First-principles data

crystal  symmetry  system  method  remark  result
rhombohedral F6 Rb3 Sb1  R3  +2% equibiaxial strain in (0001)  DFT-HSE06  doubtful  directional harmonic mean hole mass ⟨1/mh*⟩⁻¹ 6.464 m_0
hexagonal Lu3 O1  P6_3/mcm  -  DFT-r2SCAN  -  enthalpy of formation -1.5 eV atom⁻¹
rhombohedral ordered CdS0.25Te0.75  R3m  -  DFT-PBEsol  -  single-crystal elastic constant C33 73.65 GPa; single-crystal elastic constant C44 12.14 GPa; Poisson's ratio (Voigt–Reuss–Hill average) 0.355; longitudinal acoustic velocity (polycrystalline average) 3.352 km s⁻¹; shear sound speed (polycrystalline) 1.591 km s⁻¹; Debye temperature from elastic constants 168.3 K
orthorhombic In1 S6 Y3  Cmc2_1  uniaxially strained by -0.75% along [100]  DFT-HSE06  -  calculated energy band gap 3.0 eV